Calculated properties

Task: estimate the DFT-HSE06 result for F on C's site next to Ti on Si's site in 4H-SiC (space group P63mc) (4H polytype, charge 0, spin 1/2, on the hexagonal site of Si and the quasi-cubic site of C, about Cs symmetry, nucleus: F with 1 Si at 1.62 Å and 1 Ti at 2.02 Å, part of the defect, 2.02 Å from the atom with the most spin) (remark: in a test radical the isotropic part was over 25% off the all-electron value).
Answer: isotropic ¹⁹F hyperfine coupling a 39.1 MHz and axial ¹⁹F hyperfine coupling b (A∥ = a + 2b) 64.2 MHz

Q: What does DFT-r2SCAN give for calcia (CaO) (space group Fm-3m) (under [110] uniaxial tensile stress) (remark: past the first instability in r2SCAN)?
A: The volume change (at 32.5% tensile strain) is 24.0 %, the volume change (at 35% tensile strain) is 26.5 % and the volume change (at 37.5% tensile strain) is 29.0 %.

Task: estimate the DFT-HSE06 result for As on Ga's site near the interface of Al2O3 on As-terminated GaAs(001) (2.5 Å into the GaAs from interface 2, the lower As-terminated (001) face of GaAs against Al2O3, at a site bonded to 4 As) (remark: one site in one model).
Answer: net spin moment (charge state 0) 0.00 μB, length of the As atom's shortest bond, to As (charge state 0) 2.445 Å and intrinsic atomic orbital (IAO) charge of the As atom (charge state 0) 0.13 e

Q: What does DFT-HSE06 give for Zr at the Si position complexed with interstitial Na in α-quartz silicon(IV) oxide (lowest-energy configuration for each charge state) (remark: not checked against measurements)?
A: The relaxation volume (charge +1, Fermi level at the valence band top) is 35.2 Å³, the relaxation volume (charge +1, Fermi level at the conduction band bottom) is 52.0 Å³, the slope of the formation energy with tensile biaxial strain in the (001) plane (charge +1, Fermi level at the valence band top) is -161 meV/%, the slope of the formation energy with tensile strain under uniaxial stress along [100] (charge +1, Fermi level at the valence band top, minimum over orientations) is -131 meV/% and the slope of the formation energy with tensile strain under uniaxial stress along [100] (charge +1, Fermi level at the valence band top, maximum over orientations) is -15 meV/%.

Task: estimate the HSE06 on r2SCAN geometries result for Si_Al at the Sb core of the 30° Shockley partial dislocation in aluminium antimonide (AlSb) (space group F-43m) (Burgers vector 1/6⟨112⟩, line along ⟨110⟩, glide plane (111), core structure: glide set, with its core atoms paired along the line, one defect per 17.5 Å of line) (remark: the same calculation in r2SCAN missed its lab check in Si; the core shifts or is rebuilt, so it depends on the defects' spacing; includes the potential of a charged line, which depends on the cell).
Answer: binding energy to the dislocation (positive if they attract, Fermi level at mid-gap, charge -1 at the core and +1 in the bulk) 0.33 eV, binding energy to the dislocation (positive if they attract, charge +1) 0.06 eV and binding energy to the dislocation (positive if they attract, charge -1) 1.53 eV

Q: What does DFT-HSE06 give for interstitial Si near the interface of Si4O5N2 on Si(001) (0.3 Å into amorphous Si4O5N2 from interface 1, bonded to 1 N + 3 Si at charge +2 and to 1 O + 2 Si at charge -2) (remark: one site in one model; the defect moves or rebonds away from this site)?
A: The net spin moment (charge state +2) is 0.00 μB, the length of the Si atom's shortest bond, to N (charge state +2) is 1.778 Å and the intrinsic atomic orbital (IAO) charge of the Si atom (charge state +2) is 0.39 e.

Task: estimate the RPBE ΔSCF on r2SCAN+rVV10 geometries result for an I atom (no bond to the surface; accepting 3 H bonds from N; one of 2 alike) of reacted SiH2I2 (split into SiH2 (on N) and 2 × I (with no bond to the surface)) on TiN(111) with NH adsorbed at 100% of the lattice positions that the next N atoms would occupy (at a coverage of 1.08/nm²) (remark: not checked against measurements; an idealized termination; other products may be lower; a charge-transfer final state, so the main line may lie higher).
Answer: core-level I 3d5/2 binding-energy shift (relative to I bonded to Si in gaseous SiH2I2, after adding the adsorbate-free surface's work function) -6.37 eV

Q: What does DD-PBE0 on HSE06 geometries give for a P vacancy complexed with interstitial H in indium monophosphide (InP) (charge +1, spin 1/2, about Cs symmetry, nucleus: P with 4 In at 2.56 Å, 6.54 Å from the atom with the most spin) (remark: this charge is never the stable one)?
A: The net spin on the atom (in its Voronoi cell) is 0.014 electrons.

Task: estimate the rev-vdW-DF2//r2SCAN+rVV10 result for SrO-terminated tetragonal SrTiO3(001), hydroxylated and reconstructed, with bridging OH (two Sr each) and lattice OH, and F in place of 6.6 OH per nm² (cell area 1.21 nm²).
Answer: shift of the vacuum level from the unmodified surface (against the potential deep in the slab) 1.49 eV

Task: estimate the ωB97M-V/SMD//B3LYP-D4 result for the aqueous cleavage of the Si-N bond of Si(OH)3-NH2 (a cluster model of silicon nitride) by water (helped by H3PO4) (3 further explicit waters, etchant at 1 mol/L, associative path) (remark: this method missed its lab check; the change with temperature is unreliable; another of the molecules may react from a side branch more easily; ωB97M-V's Si-N barriers are far below those from measured etch rates).
Answer: Gibbs energy barrier at 80 °C (largest rise from the reactants or any minimum reached first) 32.9 kJ/mol, log10 of the Eyring rate per bond in s⁻¹ (80 °C, 1 mol/L of etchant) 8.0 and Gibbs energy barrier at 160 °C (largest rise from the reactants or any minimum reached first) 50.2 kJ/mol

Task: estimate the LC-ωPBE-D3(BJ)/SMD//B3LYP-D4 result for aqueous-phase H3PO4 attack cleaving the Ge–N linkage of the GeF3-NH2 cluster representing an oxidized germanium nitride surface (associative attack at 1 molar etchant, with 3 more water molecules included explicitly) (remark: this method missed its lab check; in ωB97M-V/SMD it lies below a neighboring minimum, so is no barrier from that side).
Answer: Gibbs energy of the first transition state relative to the separated reactants (Ge-O forms and H transfer, 25 °C) 28.6 kJ/mol

Task: estimate the DFT-HSE06 result for Au at the Zn position in zinc monoselenide (ZnSe) (total spin moment of 2 μB in the +1 charge state and 1 μB in the 0 charge state) (remark: from an extrapolated curve; such values missed their lab check).
Answer: relaxation energy (charge +1, from the geometry of charge 0) 0.19 eV and Huang Rhys factor (charge +1, from the geometry of charge 0) 20

Q: What does RPBE give for a single Sn adatom at a close-packed step of fcc Co(100)?
A: The energy at the step's foot relative to the terrace is -0.372 eV.

Task: estimate the optB88-vdW//rev-vdW-DF2 result for CH3CHCH3 on (010)-oriented NiSi with a mixed Ni/Si terminating layer (crystal axes chosen so that b < a < c) (remark: the same calculation in rev-vdW-DF2 missed its lab check).
Answer: formation energy (against CH4(g) and H2(g)) 0.91 eV

Q: What does PBEsol on HSE06 geometries give for Si on Zr's site next to interstitial H in monoclinic ZrO2 (space group P21/c) (charge 0, spin 1/2, about C1 symmetry, nucleus: O with 3 Zr at 2.10 to 2.20 Å, 2.63 Å from the atom with the most spin) (remark: this charge is never the stable one)?
A: The isotropic ¹⁷O hyperfine coupling a is -18.3 MHz, the axial ¹⁷O hyperfine coupling b (A∥ = a + 2b) is -3.95 MHz, the quadrupole coupling eQVzz/h of ¹⁷O is 0.84 MHz and the net spin on the atom (in its Voronoi cell) is 0.036 electrons.

Q: What does HISS + one-dimensional multiphonon theory with HSE06 coupling give for Fe on Y's site in cubic Y2O3 (space group Ia-3) (on the Y site with 6 O neighbours at a mean 2.28 Å, net spin 5 μB at charge 0 and 4 μB at charge -1) (remark: such values missed their lab check badly, and real capture can be far faster)?
A: The direct multiphonon capture cross-section at 300 K (electron capture at charge 0) is 1.6e-19 cm².

Task: estimate the DFT-HSE06 result for a vacant oxygen site near the boundary between amorphous SiO2 and the (-201) face of β-phase Ga2O3 (3.7 Å into β-Ga2O3 from interface 1, site bonded to 3 Ga) (remark: one site in one model).
Answer: net spin moment (charge state +2) 0.00 μB and shortest distance across the vacancy, Ga-Ga (charge state +2) 3.95 Å

Task: estimate the DFT-r2SCAN result for an O atom (bonded to 3 Ga at 1.86 to 2.03 Å) in In-Ga-O in the amorphous phase (In:Ga at. ratio 1:2) (no defects, quench #5) (remark: such values missed their lab check; a learned potential made the glass).
Answer: quadrupole coupling C_Q of ¹⁷O 5.75 MHz and field-gradient asymmetry η 0.47

Q: What does HISS give for Cd at the Ga position complexed with a Ga vacancy in gallium mononitride (GaN) (total spin moment of 1 μB in the +1 charge state and 0 μB in the 0 charge state) (remark: the same atoms are lower as another defect)?
A: The mass-weighted displacement ΔQ between the charge states (+1/0) is 1.92 amu^½ Å and the largest displacement of an atom between the charge states (+1/0) is 0.12 Å.

Q: What does DFT-PBEsol give for indium metal (In) (space group I4/mmm) (bct, sheared along [11-1] on (011), all other stress components zero) (remark: in r2SCAN the structure is unstable, or nearly so, even before it's strained; so low a stress is rough, and there may be a later peak)?
A: The true shear stress (at 1.4% shear strain) is 0.05 GPa and the true shear stress (at 3.5% shear strain) is 0.06 GPa.

Q: What does DFT-r2SCAN give for Cu at the Al position in InAl3As4 (space group P-43m) (ordered alloy) (remark: the spin is unsure)?
A: The unpaired electrons (charge -1) is 1 and the unpaired electrons (charge -2) is 0.0.

Q: What does RPBE//rev-vdW-DF2 give for the SiH2I2/CoSi(100) adsorption system (Co/Si-terminated, precovered with 13.7 Si atoms nm⁻²) (A = 1.17 nm²) (remark: the same calculation in rev-vdW-DF2 missed its lab check on clean surfaces; an adsorbate has partly split; an adsorbed state may be short-lived; it may split as it lands; it binds differently on the clean surface)?
A: The change in adsorption energy from the clean surface (positive if weaker) is 1.51 eV.

Q: What does HISS give for an N dangling bond (backed by two Si) with added F near the interface of nitrided SiO2 on Si0.75Ge0.25(110) strained to Si (Si0.75Ge0.25 side of interface 2, d = 0.2 Å) (remark: one site in one model; the defect moves or rebonds away from this site; the site was built around H, so may be tight; a lower structure may be missing; not checked against measurements)?
A: The passivation reaction energy (negative if exothermic) exchanging atoms with F2 molecules (Fermi level at mid-gap of Si0.75Ge0.25) is -0.31 eV and the passivation reaction energy (negative if exothermic) from HF, releasing 1/2 H2 (Fermi level at mid-gap of Si0.75Ge0.25) is 2.74 eV.

Task: estimate the RPBE//rev-vdW-DF2 result for the reaction chd* → cyclo[CH2CHCHCHCHCH]* + H* on Al/Ru-terminated RuAl(110) (chd: 1,3-cyclohexadiene).
Answer: activation barrier from the adsorbed reactant 0.29 eV and energy of the transition state relative to the gas-phase reactant -0.42 eV

Q: What does RPBE+D4 give for F at the coincidence interface of Cu(111) with two sheets of graphene (one solute atom per 0.66 nm², matched at 12:13 surface cells, rotated by 16.1°, graphene strained by -1.5% and -1.5%) (remark: the same calculation in r2SCAN missed its lab check; an idealized interface, with no sites tried inside the graphene)?
A: The Rice-Wang change in the work of separation per solute atom (negative if embrittling) (solute on the graphene fracture surface) is 1.48 eV.

Task: estimate the LAK on r2SCAN geometries result for an O atom (bonded to 1 In and 2 Ga; 2.81 Å from the defect) at an O vacancy holding two H (charge 0; as two H on metals; the missing O was bonded to 1 In and 2 Ga; nearest metals Ga at 1.8 Å, In at 2.2 Å, Ga at 2.4 Å, Ga at 3.4 Å and Ga at 3.8 Å) in amorphous In-Ga-Zn oxide (In:Ga:Zn = 2:3:1) (remark: such values missed their lab check; a learned potential made the glass).
Answer: quadrupole coupling C_Q of ¹⁷O 4.84 MHz

Q: What does ωB97X-D3(BJ) give for the pre-reactive complex for gas-phase ligand exchange between W(CH3)6 and Zn(C2H5)2 to form W(C2H5)(CH3)5 and Zn(C2H5)(CH3) (S = 0)?
A: The W-C distance (bond that the reaction breaks) is 2.14 Å, the W-C Mayer bond order (bond that the reaction breaks) is 1.08, the Zn-C distance (bond that the reaction breaks) is 1.96 Å, the Zn-C Mayer bond order (bond that the reaction breaks) is 0.95, the W-C distance (bond that the reaction forms) is 4.06 Å and the W-C Mayer bond order (bond that the reaction forms) is 0.03.

Task: estimate the DFT-r2SCAN result for a free-standing [001] nanowire (d = 1.3 nm) of hafnium disilicide (HfSi2) (space group Cmcm) (30 atoms/cell, cell formula Hf10Si20) (remark: this method missed its lab check on elements' work functions).
Answer: work function 3.78 eV

Task: estimate the PBEsol ΔSCF on r2SCAN+rVV10 geometries result for a surface Hf atom (bonded to 6 O, and to O of the adsorbate; 1.8 Å below the adsorbate-free surface's top heavy atom; one of 3 alike) beside intact adsorbed Ti(OMe)4 on hydroxylated (-111) surface of monoclinic HfO2 with 2.3 terminal and 2.3 bridging OH groups per nm² (at a coverage of 0.76/nm²) (remark: its lab check passed, but had no case like this; its calibration, in a metal, may not carry over; a bond of the surface opens; less sure for a transition metal in a compound).
Answer: core-level Hf 4f7/2 binding energy (from the vacuum level of the adsorbate-free surface, calibrated to one measured line) 21.14 eV

Task: estimate the one-shot HSE06 on r2SCAN+rVV10 orbitals and geometries result for a Pca2_1 ZrO2 (100) slab in vacuum (6 cation layers) (2 In_Zr (2nd cation layer) + 1 V_O per 1×2 cell, cell area 51 Å², clean slab, polar axis ∥ [001]) (remark: not checked against measurements; the k-mesh can miss a band edge).
Answer: ionisation energy (face near the dopants) 8.52 eV, ionisation energy (far face) 8.34 eV, electron affinity (face near the dopants) 3.60 eV, electron affinity (far face) 3.42 eV and calculated band gap (counting any surface states) 4.92 eV

Q: What does DD-PBE0 on HSE06 geometries give for Hg at the Si position in beta-trisilicon tetranitride (charge +1, spin 3/2, about C1 symmetry, nucleus: Hg with 4 N at 2.04 to 2.15 Å, part of the defect, 2.13 Å from the atom with the most spin) (remark: the ground state is unsure; the isotropic part lacks core polarization)?
A: The isotropic ¹⁹⁹Hg hyperfine coupling a is -478 MHz and the axial ¹⁹⁹Hg hyperfine coupling b (A∥ = a + 2b) is 18.6 MHz.

Task: estimate the DD-r2SCAN result for Pt at a substitutional site complexed with Sb at a substitutional site in elemental silicon (Si) (total spin moment of 1 μB in the 0 charge state and 0 μB in the -1 charge state) (remark: the spin is unsure; such values missed their lab check).
Answer: relaxation energy (charge 0, from the geometry of charge -1) 0.19 eV, Huang Rhys factor (charge 0, from the geometry of charge -1) 14, effective phonon energy (charge 0, along the 0/-1 configuration coordinate) 13 meV, relaxation energy (charge -1, from the geometry of charge 0) 0.16 eV, Huang Rhys factor (charge -1, from the geometry of charge 0) 11 and effective phonon energy (charge -1, along the 0/-1 configuration coordinate) 15 meV